Simulation summary

| Crystal | Symmetry | Method | Real part of the dielectric function at 633 nm | Imaginary relative permittivity (2nk) at 633 nm |
|---|---|---|---|---|
| Zn2Au2Mg | I4/mmm, tetragonal | r2SCAN meta-GGA | -24 | 16 |
| PtAcH2 | R-3m, rhombohedral | r2SCAN meta-GGA | -3.2 | 4.4 |
| Pd2Zn2In | P4/mbm | r2SCAN meta-GGA | -9.5 | 13 |
| Y5GeBi4 | I4/m, tetragonal | r²SCAN+rVV10 | 5.0 | 8.9 |